DFT results

Calculations on the Hf_In–W_In center in cubic In₂O₃ with hybrid DFT (HSE06) (remark: Hf_In–W_In(+4) may not be converged) yield a net spin magnetic moment ms at defect charge +4 of 0 μB. Calculations on As on N's site next to F on N's site in wurtzite GaN (space group P63mc) with hybrid DFT (HSE06) yield a net spin magnetic moment ms at defect charge +2 of 0 μB and a net spin magnetic moment ms at defect charge 0 of 0 μB.